According to G0W0 with spin-orbit coupling, Pb4Zr3TiO12 (space group I4mm) has a calculated band gap of 3.52 eV. At the PBEsol level, orthorhombic Ge2LaRe4 (space group Pnnm) shows a net magnetic moment of 0.00 μB per atom. At the r2SCAN+rVV10 level, monoclinic GeS3Si (space group Pc) shows a net magnetic moment of 0.00 μB per atom. At the r2SCAN level, orthorhombic AlLiO4Si (space group Pnma) shows a net magnetic moment of 0.00 μB per atom. According to PBE0, LiTl11Pa4F32 (space group Pm) has a density of 6.67 g/cm³ and an energy above competing phases of 12 meV/atom. According to r2SCAN, triclinic HfLa3Mg3O12Ta (space group P1) has a bulk modulus of 147 GPa. According to r2SCAN, hexagonal C4TaW3 (space group P6_3/mmc) has a net magnetic moment of 0.00 μB per atom. At the r2SCAN level, the (001) face of orthorhombic MgAl2O4 (magnesium aluminum oxide) (space group Imma) shows a surface energy of 1.62 J/m². When MgAl2O4 (spinel, Fd-3m) is measured, the mean surface energy is 1.8 J/m² (surface enthalpy, derived indirectly, oxide melt solution calorimetry).